Computed values

gas-phase dissociative ionization e⁻ + BMe(NH3) → BMe + NH3⁺ + 2 e⁻ / r2SCAN-D4//ωB97X-D3(BJ) (remark: not checked against measurements) / thermodynamic energy threshold E_thr at 0 K: 10.42 eV
the gas-phase ion-pair formation e⁻ + SiH3(NiPr2) → SiH3⁻ + NiPr2⁺ (rearranged) + e⁻ / r2SCAN-D4//ωB97X-D3(BJ) (remark: not checked against measurements) / thermodynamic energy threshold E_thr at 0 K: 7.35 eV
the gas-phase dissociative electron attachment e⁻ + HfMeF → HfF⁻ + CH3 / CCSD(T)//ωB97X-D3(BJ) (remark: not checked against measurements; the spin-orbit correction may lower a closed shell slightly too much) / thermodynamic energy threshold E_thr at 0 K: 2.82 eV
gas-phase dissociative ionization e⁻ + Cu(PMe3) → Cu⁺ + PMe3 + 2 e⁻ / B2GP-PLYP-D3(BJ)//ωB97X-D3(BJ) (remark: not checked against measurements) / thermodynamic energy threshold E_thr at 0 K: 8.73 eV
the gas-phase dissociative electron attachment e⁻ + PtMe2 → PtMe⁻ + CH3 / r2SCAN-D4//ωB97X-D3(BJ) (remark: not checked against measurements) / thermodynamic energy threshold E_thr at 0 K: 1.19 eV
dissociative electron attachment to gas-phase Zn(NH2)2 forming NH2⁻ and Zn(NH2) / ωB97M-V//ωB97X-D3(BJ) (remark: not checked against measurements) / thermodynamic energy threshold E_thr at 0 K: 2.98 eV
gas-phase dissociative electron attachment e⁻ + SiH2(nBu) → SiH2⁻ + nBu / r2SCAN-D4//ωB97X-D3(BJ) (remark: not checked against measurements) / thermodynamic energy threshold E_thr at 0 K: 1.36 eV
gas-phase dissociative ionization e⁻ + HfCl(OMe)2 → Hf(OMe)2⁺ + Cl + 2 e⁻ / ωB97M-V//ωB97X-D3(BJ) (remark: not checked against measurements) / thermodynamic energy threshold E_thr at 0 K: 11.33 eV
gas-phase reaction e + GeOF2 → GeF2 + O⁺ + 2e / PBE0-D3(BJ)//ωB97X-D3(BJ) (remark: not checked against measurements) / thermodynamic energy threshold E_thr at 0 K: 16.64 eV
the gas-phase dissociative ionization e⁻ + AlFCl → AlF⁺ + Cl + 2 e⁻ / r2SCAN-D4//ωB97X-D3(BJ) (remark: not checked against measurements) / thermodynamic energy threshold E_thr at 0 K: 12.63 eV
gas-phase ion-pair process e⁻ + MgCl(OH) → MgCl⁺ + OH⁻ + e⁻ / B2GP-PLYP-D3(BJ)//ωB97X-D3(BJ) (remark: not checked against measurements) / thermodynamic energy threshold E_thr at 0 K: 10.60 eV
gas-phase dissociative electron attachment e⁻ + BeMe2 → BeMe⁻ + CH3 / ωB97M-V//ωB97X-D3(BJ) (remark: not checked against measurements) / thermodynamic energy threshold E_thr at 0 K: 3.49 eV